First-principles data

formula & symmetry & method & remark & result \\
\hline
Y3GaO6 & #36 & Boltzmann equation in r²SCAN & - & relative coherence contribution to the lattice thermal conductivity at 300 K (BTE, r2SCAN) 7.78 %; ratio of maximum to minimum directional lattice thermal conductivity at 300 K from the Boltzmann transport equation with the r2SCAN functional 1.68; lattice thermal conductivity along the least conductive direction at 300 K (BTE, r2SCAN) 4.31 W/mK; r2SCAN Boltzmann-equation mean phonon linewidth relative to frequency at 300 K 1.81 %; mean κ_lat at T = 300 K obtained by solving the phonon Boltzmann equation with r2SCAN force constants 5.70 W/mK; direction-averaged κ_L (r2SCAN, 300 K, 20 nm grains) 2.39 W/mK \\
Ca3MoO6 & #148 & r²SCAN with independent particles and G0W0's gap, at 589 nm & - & birefringence Δn at 589 nm for a photon energy below the direct gap 0.028; refractive index n at 589 nm (below the direct band gap) 2.05 \\
YAgTe2 & #113 & r²SCAN+rVV10 & - & formation energy per atom -1.1 eV per atom \\
M'-YTaO4 & - & DFT-r2SCAN & - & BTE-calculated LTC along the a axis at 300 K using r2SCAN 7.12 W/mK; κ_L along b at 300 K (r2SCAN, phonon BTE) 4.72 W/mK; κ_L along c at 300 K (r2SCAN-BTE) 7.65 W/mK; thermal-conductivity-weighted median phonon mean free path at 300 K from r2SCAN BTE calculations 22.4 nm; directionally averaged lattice thermal conductivity κ_l at 300 K for a monoisotopic composition (Peierls–Boltzmann equation, r2SCAN) 6.53 W/mK; r2SCAN BTE 4ph share of heat-carrying phonon scattering at T = 300 K 4.3 % \\
Na4NiO4 & #2 & r²SCAN+U & - & total magnetic moment per atom 0.2 μB/atom \\
InAlN2 & Pna21 & r²SCAN+rVV10 & - & crystal density 5.57 g/cm^3; energy above the convex hull of competing phases 10 meV/atom; cohesive energy (E_coh) 4.90 eV per atom \\
Hg3Te2S & #44 & r²SCAN+rVV10 & without spin-orbit coupling & calculated band gap E_g 0.0 eV \\
YMoB4 & #55 & DFT-r2SCAN & - & bulk modulus B 221 GPa \\